Computed values

| Formula | Case | Method | Remark | NQCC C_Q for ²H [MHz] | Quadrupolar asymmetry |
|---|---|---|---|---|---|
| low-density a-InGaZnO₄ (ρ = 4.75 g/cm³) | H atom (neighbours Zn at 1.62 Å (which has 3 O), Zn at 1.68 Å (3 O); nearest O at 2.81 and 3.01 Å) at interstitial H (charge -1; as H on metal; nearest metals Zn at 1.6 Å, Zn at 1.7 Å, Ga at 3.7 Å, In at 3.8 Å and Zn at 3.9 Å) | LAK on r2SCAN geometries | such values missed their lab check, which had only other elements; a learned potential made the glass; usually not the lowest form at this charge; includes a lasting rearrangement of the glass | 0.061 | 0.64 |
| amorphous In-Ga-Zn oxide (In:Ga:Zn = 1:3:2) | H atom (neighbours Zn at 1.58 Å (which has 3 O), Ga at 1.98 Å (4 O); nearest O at 2.44 and 2.53 Å) at an O vacancy holding one H (charge -1; as H on metal; the missing O was bonded to 2 Ga and 1 Zn; nearest metals Zn at 1.9 Å, Ga at 2.0 Å, Ga at 2.7 Å, Ga at 3.2 Å and In at 3.4 Å) | LAK on r2SCAN geometries | such values missed their lab check, which had only other elements; a learned potential made the glass; metals trap two of the electrons, and in HSE06 such forms are almost never as stable as charge +1 | 0.065 | 0.29 |